{"compound": "tetragonal Zn4Cu3", "space_group": "I4/mmm", "method": "HSE12s", "remark": "doubtful: it relaxed to a cell whose proportions differ from the given one's by over 8%", "density of states within about 0.2 eV of the Fermi energy [states/eV per atom]": 0.191}
{"compound": "tetragonal MgTiGa2", "space_group": "P4/mmm", "method": "PET-MAD-S 1.6 (machine-learned potential)", "Hill-averaged shear modulus GH [GPa]": 39.86, "isotropic Young's modulus in the Voigt–Reuss–Hill (VRH) scheme [GPa]": 102.6, "C11 [GPa]": 143.7, "C12 [GPa]": 40.18, "C13 [GPa]": 57.24, "C33 [GPa]": 124.6}
{"compound": "trigonal NbSnPtS6", "space_group": "P3m1", "method": "rev-vdW-DF2", "formation energy [eV per atom]": -0.69}
{"compound": "cubic zirconium dodecaboride", "space_group": "Fm-3m", "method": "DFT-LDA", "density of states within about 0.4 eV of the Fermi energy [states/eV per atom]": 0.102}
{"compound": "orthorhombic Rb3TlNa2Li2Te4", "space_group": "Fmm2", "method": "PET-OMat-S (machine-learned potential)", "lowest ω_opt(Γ) (< 0 if imaginary) [cm^-1]": 15.33}
{"compound": "HgZnSSe", "space_group": "P63mc", "method": "GGA-PBEsol", "remark": "doubtful: the gap is so narrow that the bands may be inverted", "effective mass of electrons [m_e]": 0.03}
{"compound": "Mo2GaC MAX phase", "system": "-1.6% uniaxial strain along [0001]", "method": "GGA-PBEsol", "density of states within about 0.2 eV of the Fermi energy [states/eV per atom]": 0.558, "E(ε) − E(0) [meV per atom]": 1.380, "σ (uniaxial, tension positive) [GPa]": -2.424}
{"compound": "PtCu5", "space_group": "P2/m", "method": "r²SCAN", "incompressibility [GPa]": 179}
{"compound": "rhombohedral Cd2HgZn2Te5", "space_group": "R3m", "system": "R3m order with 40% unlike pairs", "method": "SG4", "calculated band gap Eg [eV]": 0.29}
{"compound": "trigonal Mg5HgS4Te2", "space_group": "P3m1", "method": "GGA-PBEsol", "lowest ω_opt(Γ) (< 0 if imaginary) [cm^-1]": 21.91}
{"compound": "monoclinic Cd2Zn8Se3STe6", "space_group": "Pm", "method": "r²SCAN", "effective mass of electrons [m_e]": 0.12}
{"compound": "trigonal Nb3WAl2B2", "space_group": "P3m1", "method": "HSE", "formation energy [eV per atom]": -0.48}
{"compound": "cubic FeCo7", "space_group": "Fm-3m", "system": "+1% biaxial strain in the (001) plane", "method": "GGA-PBEsol", "density of states within about 0.2 eV of the Fermi energy [states/eV per atom]": 1.064, "spin polarisation of the electronic states near the Fermi level [%]": -68.34, "maximum site-projected spin moment [μ_B]": 2.491, "MAE (positive for easy axis) [meV per atom]": 0.005, "MAE density (easy axis if positive) [MJ/m³]": 0.073, "orbital moment m_orb of the most strongly magnetic element [μ_B]": 0.051}
{"compound": "monoclinic C8H12", "space_group": "C2/c", "system": "at 4 GPa", "method": "r2SCAN+D3(BJ)", "lowest ω_opt(Γ) (< 0 if imaginary) [cm^-1]": 102.5}
{"compound": "monoclinic Cu2HgSiSeTe3", "space_group": "Cc", "method": "r2SCAN-L", "density of states within about 0.4 eV of the Fermi energy [states/eV per atom]": 0.321}
{"compound": "cubic Zn4GeSb3", "space_group": "Pm-3m", "method": "MN12-SX", "calculated band gap Eg [eV]": 0.00}